DFT results

Calculations on Zr substituting for Sc in Sc2RuNi in Fm-3m (1 in 16) with DFT (PBEsol) yield a ΔE$_{sub}$ of 0.0 eV.

Calculations on the (110) surface of TiIn in Pmma (10.2 Å film) with mTASK yield a work function φ of 3.5 eV.

Calculations on the (110) surface of Ba2SrMg in P4/mmm (18.3 Å film) with HSE06 hybrid DFT (remark: doubtful: the differences between the cells may be largely numerical noise or rounding) yield a work function φ of 2.5 eV.

Calculations on a (100) thin film of intermetallic PdNi$_{4}$ (about 7 Å thick ({211} on the underlying cubic axes), with Co for the outermost Ni) with N12 yield a work function φ of 4.4 eV.

Calculations on a neutral O vacancy ($\mathrm{V_{O}}$) (site 2 of 5) in monoclinic TaTi$_{5}$O$_{12}$ (tantalum titanium oxide) in C2/m (36-atom cell, from the pure elements) with DFT (PBEsol) yield an E$_{f}$ of 5.6 eV.

Calculations on SrAgCu2Sb2 in P-3m1 with HISS yield a near-Fermi-level density of states (DOS, window half-width ≈ 0.2 eV) of 0.376 states/eV per atom.

Calculations on Si-site Ir ($\mathrm{Ir_{Si}}$) in wurtzite silicon carbide (2.78% Ir) with DFT (PBEsol) (remark: doubtful) yield a net spin magnetic moment per cell of 1 μ_B and a largest single-site spin moment (m$_{max}$) of 0.235 μ_B.

With PBEsol+DMFT, we obtain for hexagonal Ba$_{3}$LaRu$_{2}$O$_{9}$ (barium lanthanum ruthenium oxide) in P6$_{3}$/mmc a largest screened d-shell local moment in the paramagnetic phase of 1.303 μ_B and a maximum instantaneous local moment of a d shell of 1.918 μ_B.

Calculations on the (001) surface of Zr2NiGe2 in C2/m (8.5 Å film) with DFT-LDA (remark: doubtful: it includes the strain energy of another functional's geometry) yield a surface energy σ of 2.0 J/m2.

With HSE06 hybrid DFT, we obtain for a neutral La vacancy in LaAg5 in F-43m (24-atom cell, La-rich) (remark: doubtful: it includes the strain energy of another functional's geometry) an E$_{f}$ of 3.0 eV.

Calculations on the (11-20) surface plane of rhombohedral intermetallic CuAl$_{4}$ in R-3m (11.2 Å film) with r²SCAN+D3(BJ) yield a surface energy σ of 1.4 J/m2.

Calculations on triclinic CoZn$_{3}$Te$_{4}$O$_{12}$ in P-1 with HSE06 hybrid DFT yield a net spin moment of 0.1 μ_B/atom.